Simulation summary

Within PET-OMat-S+D3(BJ) (machine-learned potential), HfPtSi (space group Pnma) (+1% biaxial strain in the (001) plane) is found to have a lowest zone-center optical phonon frequency (negative if imaginary) of 80.86 1/cm.
anatase TiO₂ (space group I4₁/amd) (-1% biaxial strain in the (001) plane) was studied in LDA, where its lowest zone-center optical phonon frequency (negative if imaginary) equals 147.9 1/cm.
Within PBE+D3(BJ), ordered LiGaS₀.₅Se₁.₅ (space group P3m1) is found to have a lowest zone-center optical phonon frequency (negative if imaginary) of -124.2 1/cm.
ordered AlIn₀.₅Ga₀.₅Se₃ (space group R3) was studied in MACE-MPA-0 (machine-learned potential), where its lowest zone-center optical phonon frequency (negative if imaginary) equals 56.22 1/cm.